crystal	space group	system	method	remark	surface energy σ [J/m²]
(01-18)-oriented Zn2TeSe surface	R3m	-	r2SCAN+rVV10	-	0.46
GeSiB38As38	P3	(10-11) surface	r2SCAN meta-GGA	may be polar	1.70
TeSe2O6	Pa-3	(100) surface	r2SCAN+rVV10	perhaps lowered by a distortion	0.14
(101)-oriented Lu2BiGa3Mo2O12 surface	I41/acd	-	r2SCAN+U	-	1.50
Hf3CoRh2Bi3	Imm2	(132) surface, no spin	r2SCAN meta-GGA	may be polar	1.51
(100)-oriented Ba2Sr(BO3)2 surface	C2/c	-	r2SCAN meta-GGA	-	0.61
(100)-oriented PtPSCl surface	Pc	-	r2SCAN meta-GGA	-	0.03
(01-12)-oriented Mn4GeSi3 surface	R3	-	r2SCAN meta-GGA	-	1.56
(10-11)-oriented MoTc2C2 surface	P63/mmc	-	r2SCAN meta-GGA	-	3.22
(102)-oriented Be4TeSe3 surface	I-42m	-	r2SCAN+rVV10	-	0.64
(110)-oriented PaAu2Sn surface	Fm-3m	-	DFT (PBEsol)	-	1.08
(213)-oriented CdSnP2 chalcopyrite surface	-	-	r2SCAN meta-GGA	may be polar	0.83